Computed values

At the EAM (force field) level, Zr4Ta4AgAu3 (#107) (remark: doubtful: it relaxed to a cell whose proportions differ from the given one's by over 8%) shows a polycrystalline shear wave velocity of 1.771 km s⁻¹ and an elastic Debye temperature θD of 219.9 K.
At the SevenNet-0 (machine-learned potential) level, Al2Si2S5O (#8) shows a polycrystalline shear wave velocity of 3.378 km s⁻¹ and an elastic Debye temperature θD of 425.1 K.
At the MACE-MPA-0 (machine-learned potential) level, TiAlNb2O8 (#21) shows a polycrystalline shear wave velocity of 3.383 km s⁻¹ and an elastic Debye temperature θD of 490.7 K.
According to MACE-MPA-0 (machine-learned potential), K2AuBr2Cl2 (#65) has a polycrystalline shear wave velocity of 1.284 km s⁻¹ and an elastic Debye temperature θD of 131.9 K.